Simulation summary

Calculations on Ba2O8I3Br in C2 with GGA-PBEsol yield a volume per atom of 19.9 Å³ per atom.